Within r2SCAN+rVV10, non-crystalline 29.9In2O3·27.6Ga2O3·42.5SnO2 (remark: a learned potential made the glass; this method failed its lab check; its conductivities tend to be low) is found to have an Allen–Feldman thermal conductivity κAF at T = 100 K of 0.448 W/mK, an Allen–Feldman thermal conductivity κAF at T = 150 K of 0.593 W/mK, an Allen–Feldman thermal conductivity κAF at T = 200 K of 0.692 W/mK, an Allen–Feldman thermal conductivity κAF at T = 250 K of 0.761 W/mK, an Allen–Feldman thermal conductivity κAF at T = 400 K of 0.869 W/mK and an Allen–Feldman thermal conductivity κAF at T = 500 K of 0.901 W/mK.
Within r2SCAN+rVV10, non-crystalline Si46B33H21 (mass density 2.183 g cm⁻³) (remark: a learned potential made the glass; this method failed its lab check; its conductivities tend to be low) is found to have an Allen–Feldman thermal conductivity κAF at T = 600 K of 0.644 W/mK.
amorphous Ti67Bi33 oxide was studied in r2SCAN+rVV10 (remark: a learned potential made the glass; this method failed its lab check; its conductivities tend to be low), where its Allen–Feldman thermal conductivity κAF at T = 600 K equals 1.03 W/mK.
Within r2SCAN+rVV10, non-crystalline 66.7HfO2·24.7Nb2O5·8.7Ta2O5 (remark: a learned potential made the glass; this method failed its lab check; its conductivities tend to be low) is found to have an Allen–Feldman thermal conductivity κAF at T = 100 K of 0.353 W/mK, an Allen–Feldman thermal conductivity κAF at T = 150 K of 0.482 W/mK, an Allen–Feldman thermal conductivity κAF at T = 200 K of 0.579 W/mK, an Allen–Feldman thermal conductivity κAF at T = 250 K of 0.652 W/mK, an Allen–Feldman thermal conductivity κAF at T = 400 K of 0.777 W/mK and an Allen–Feldman thermal conductivity κAF at T = 500 K of 0.817 W/mK.
non-crystalline Ge29Si13Sb19Se39 was studied in r2SCAN+rVV10 (remark: a learned potential made the glass; this method failed its lab check; its conductivities tend to be low), where its Allen–Feldman thermal conductivity κAF at T = 100 K equals 0.149 W/mK, its Allen–Feldman thermal conductivity κAF at T = 150 K equals 0.158 W/mK, its Allen–Feldman thermal conductivity κAF at T = 200 K equals 0.162 W/mK, its Allen–Feldman thermal conductivity κAF at T = 250 K equals 0.164 W/mK, its Allen–Feldman thermal conductivity κAF at T = 400 K equals 0.166 W/mK and its Allen–Feldman thermal conductivity κAF at T = 500 K equals 0.167 W/mK.
non-crystalline Ge11Se89 was studied in r2SCAN+rVV10 (remark: a learned potential made the glass; this method failed its lab check; its conductivities tend to be low), where its Allen–Feldman thermal conductivity κAF at T = 100 K equals 0.119 W/mK, its Allen–Feldman thermal conductivity κAF at T = 150 K equals 0.124 W/mK, its Allen–Feldman thermal conductivity κAF at T = 200 K equals 0.127 W/mK, its Allen–Feldman thermal conductivity κAF at T = 250 K equals 0.128 W/mK, its Allen–Feldman thermal conductivity κAF at T = 400 K equals 0.129 W/mK and its Allen–Feldman thermal conductivity κAF at T = 500 K equals 0.130 W/mK.
non-crystalline 49.6Ta2O5·18.5Y2O3·31.9SiO2 was studied in r2SCAN+rVV10 (remark: a learned potential made the glass; this method failed its lab check; its conductivities tend to be low), where its Allen–Feldman thermal conductivity κAF at T = 600 K equals 0.739 W/mK.
Within r2SCAN+rVV10, non-crystalline Ge34Si23Se43 (remark: a learned potential made the glass; this method failed its lab check; its conductivities tend to be low) is found to have an Allen–Feldman thermal conductivity κAF at T = 600 K of 0.213 W/mK.